Computed values

tetragonal MnLaO₄ (I4₁/amd) | r2SCAN+U (remark: without LO-TO splitting) | ω_max(Γ): 847 1/cm
Rb2Si4O9 (P63/m) | r2SCAN meta-GGA (remark: without LO-TO splitting) | ω_max(Γ): 1206 1/cm